Calculated properties

We ran transition-state theory on r2SCAN+rVV10 on bis(cyclopentadienyl)ruthenium adsorbed on a full inhibitor layer of (dimethylamino)trimethylsilane (bound by SiMe3(NMe2) + H* → SiC3H9* + C2H7N; 0.7 per nm²) on methylated a-SiO2 (SiOCH model) with 2.8 Si-CH3 and 1.4 OH per nm² (1.45 nm² cell) (remark: not checked against measurements; one patch of a glass that a learned potential made; the slab may have a lower form; with estimated vibrations) and found that its Arrhenius activation energy of molecular desorption at 250 °C is 0.50 eV, its base-10 logarithm of the Arrhenius A factor for non-dissociative desorption in s⁻¹ at 250 °C is 16.3, its log10 of the first-order rate constant for molecular desorption in s⁻¹ at 150 °C is 10.3, its log10 of the first-order rate constant for molecular desorption in s⁻¹ at 250 °C is 11.5 and its log10 of the first-order rate constant for molecular desorption in s⁻¹ at 350 °C is 12.2. When Si-Sn bond breaking by H2O in the water-solvated Si(OH)3-SnH3 cluster model of SiGeSn (3 further explicit waters, in pure water, associative path) is calculated with ωB97M-V/C-PCM//B3LYP-D4 (remark: this method missed its lab check), the free energy of the third intermediate, with the bond cleaved and a new group attached to the centre, with respect to the isolated reactants at 25 °C is 52.7 kJ mol⁻¹, the ΔG(TS4) vs. separated reactants (Si-O breaks, H transfer, 25 °C) is 59.8 kJ mol⁻¹, the Gibbs energy of the fourth intermediate relative to the separated reactants (with the bond broken and a new group on the center, 25 °C) is 24.8 kJ/mol, the TS5 Gibbs free energy w.r.t. reactants at infinite separation (H transfer, 25 °C) is 20.8 kJ mol⁻¹ and the G_rel of the product complex (25 °C, reference: infinitely separated reactants) is -74.5 kJ mol⁻¹. When the gas-phase reaction POF3 → PF2O + F is calculated with ωB97M(2)//PBE0-D3(BJ) (remark: not checked against measurements), the reaction enthalpy ΔrH at T = 298 K is 586.6 kJ mol⁻¹. When a Zn atom (bonded to 3 O and 1 H; to 4 O without the defect; 1.84 Å from the defect) at an O vacancy holding one H (charge -1; as H on metal; the missing O was bonded to 4 Zn; nearest metals Zn at 1.8 Å, Zn at 1.8 Å, Zn at 2.2 Å, Zn at 2.7 Å and Zn at 3.3 Å) in amorphous Ga-Zn-O with Ga:Zn = 1:5 is calculated with r2SCAN meta-GGA (remark: such values missed their lab check; a learned potential made the glass; metals trap two of the electrons, and in HSE06 such forms are almost never as stable as charge +1), the ⁶⁷Zn C_Q is 16.4 MHz and the electric-field-gradient (EFG) asymmetry η is 0.26. When the aqueous oxidation of the Si-H bond of Si(SiH3)3-H (a cluster model of silicon) by H2O2 (3 further explicit waters, etchant at 1 mol/L, multistep oxidation) is calculated with PBE0-D3(BJ)/SMD//B3LYP-D4 (remark: this method missed its lab check), the ΔG‡(25 °C, largest rise from reactants or any earlier minimum) is 140.0 kJ mol⁻¹ and the log10(k_Eyring/s⁻¹) per bond at 25 °C with 1 mol/L etchant is -11.7. We ran PBE0-D3(BJ)//ωB97X-D3(BJ) on the dissociation of gaseous CdO into Cd and O atoms (remark: not checked against measurements; the neutral has a lower form) and found that its bond strength (BDE, 0 K) is 0.84 eV. When a Zn atom (bonded to 5 O; 2.77 Å from the defect) at interstitial H (charge -1; as a hydroxyl; nearest metals In at 2.3 Å, In at 2.7 Å, Zn at 2.8 Å, In at 2.8 Å and Zn at 3.0 Å) in amorphous In-Zn-O with In:Zn = 1:1 is calculated with r2SCAN meta-GGA (remark: not checked against measurements; a learned potential made the glass; it may ionize in a larger cell; metals trap two of the electrons, and in HSE06 such forms are almost never as stable as charge +1; includes a lasting rearrangement of the glass; without the cell's charged background, about 0.2 eV higher per unit of positive charge; with the core hole its sign may differ), the initial-state Zn 1s core-level shift (CLS) from the mean Zn binding energy in the defect-free film is -0.19 eV and the defect-induced initial-state shift in the Zn 1s binding energy of the same atom is 0.06 eV. When gaseous WEtF5 (name: ethylpentafluorotungsten) is calculated with ωB97M-V without VV10//ωB97X-D3(BJ) (remark: not checked against measurements), the α_iso (static, electronic) is 10.9 Å³. When an F atom (bonded to Ta, and to Ru of the surface) of intact adsorbed TaF5 on Ru(0001) surface with a 1/4 ML p(2×2) oxygen adlayer in hcp hollow sites (coverage 0.99 per nm²) is calculated with RPBE ΔSCF on r2SCAN+rVV10 geometries (remark: not checked against measurements), the F 1s core-electron binding energy (CEBE) shift vs. isolated TaF5 (F attached to Ta, 1.88 Å from the adjacent heavy atom), with the work function of the surface without adsorbate added is -2.87 eV. We ran transition-state theory on r2SCAN+rVV10 on the reaction Hf(NMe2)4 → Hf(NMe2)3* + NMe2* (Hf(NMe2)4 = tetrakis(dimethylamido)hafnium) at a full inhibitor layer of methanesulfonic acid (bound by MeSO3H → CH3SO3* + ½ H2; 6.1 per nm²), less one molecule per cell, on clean (110) surface of tungsten (1.48 nm² cell, gas at 10 Pa) (remark: not checked against measurements; a lower path may exist; from a constrained structure, not a true saddle; its electronic state is in doubt; the final products' energy is unknown; the inhibitors move aside, over an unknown barrier; with estimated vibrations) and found that its base-10 logarithm of the per-site net rate in s⁻¹ at 150 °C, assuming no competing reactions is -39.0, its base-10 logarithm of the per-site net rate in s⁻¹ at 250 °C, assuming no competing reactions is -32.9 and its base-10 logarithm of the per-site net rate in s⁻¹ at 350 °C, assuming no competing reactions is -28.7. We ran LAK on r2SCAN geometries on an O atom (bonded to 3 In and 1 Zn; 2.49 Å from the defect) at an O vacancy (charge +2; the missing O was bonded to 3 In and 1 Zn; nearest metals In at 2.2 Å, Zn at 2.3 Å, In at 2.4 Å, In at 2.6 Å and Ga at 3.1 Å) in InGaZnO4 in the amorphous state (remark: such values missed their lab check; a learned potential made the glass) and found that its ¹⁷O C_Q is 2.76 MHz. We ran PBE0-D3(BJ)/SMD//B3LYP-D4 on the scission of the Si-N bond of Si(OH)F2-NHSiH3 (a Si3N4 model cluster) by HF2⁻ in aqueous solution (3 further explicit waters, etchant at 1 mol/L, associative path) (remark: this method missed its lab check) and found that its reactant-complex free energy at 25 °C, referenced to the free reactants is 7.8 kJ mol⁻¹, its activation free energy from the separated reactants to the first transition state (Si–F bond formation) at 25 °C is 26.4 kJ mol⁻¹, its Gibbs free energy of the first intermediate (adduct) relative to the separated reactants at 25 °C is 0.3 kJ mol⁻¹, its free energy of the hydrogen-transfer transition state TS2 with respect to the isolated reactants at 25 °C is 6.6 kJ mol⁻¹, its Gibbs energy ΔG of the 2nd intermediate (addition complex) relative to the infinitely separated reactants at 25 °C is -5.9 kJ mol⁻¹ and its G_rel of the product complex (25 °C, reference: infinitely separated reactants) is -41.5 kJ mol⁻¹.